First-principles data

At the v2-sregTM level, the PtAu3 (11-20) surface (R-3m, No. 166) (8.5 Å thick) (remark: doubtful) shows a density of states within about 0.2 eV of the Fermi level of 0.480 states/eV per atom.

At the DFT-LDA level, I substituting for Se (I_{Se}) (site 4 of 4) in InGa2TeSe2 (P1, No. 1) (1/12 substitution) (remark: doubtful: it includes the strain energy of another functional's geometry) shows a substitution energy of 0.8 eV.

According to BEEF-vdW, a neutral H monovacancy (V_{H}) in CsNa2H2F (Immm, No. 71) (supercell size: 30 atoms) has a net spin moment of the cell of 1 μB and a largest spin moment on one atom of 0.018 μB.

According to r2SCAN+rVV10, a neutral Sc vacancy (site 1 of 3) in Sc3InAl4N8 (Cm) (32-atom cell, from the pure elements) (remark: doubtful: it includes the strain energy of another functional's geometry) has a formation energy of 9.2 eV.

At the r²SCAN level, the Ti3Fe2Al (1 0 1) surface (P4/mmm, No. 123) (8.3 Å thick) shows a surface energy of 2.4 J/m².

According to r2SCAN+D3(BJ), the Nb2Cu3Al (10-10) surface (P6_3/mmc, No. 194) (4.3 Å thick) has a net magnetic moment of 0.0 μB per atom.

At the HSE level, the (100) surface of Mg5In (Amm2) (9.7 Å film) shows a work function of 3.5 eV.

According to SevenNet-0 (machine-learned potential), PtAg3HgCu3 (Pmmm) (remark: doubtful: the cell and its end members may not have kept one structure) has an energy of mixing from PtHg4Cu3 and PtAg4Cu3 in the Pmmm structure of 2.433 meV/atom.

At the DFT-LDA level, a 2D sheet of LaHBr2 (P6_3/mmc, No. 194) (2 ML) shows an electron affinity of 3.5 eV.

According to MS0, Sn substituting for P (4-fold site) in MgP4 (P21/c) (1 in 32) has a calculated widest gap near the Fermi level of 0.375 eV and a calculated gap between filled and empty levels of 0.375 eV.

According to GGA-PBEsol, the Au4Ag3 (0 0 1) surface (Immm, No. 71) (10.0 Å thick) has a work function of 5.0 eV.

At the r²SCAN level, As substituting for Si (As_{Si}) (site 2 of 2) in Pd2Si (P31m, No. 157) (1/9 substitution) shows a lattice constant a of 6.499 Å, a lattice constant c of 3.511 Å, a mean distance from the doped site to its 9 nearest neighbours of 2.663 Å and a change in volume per atom of 1.094 %.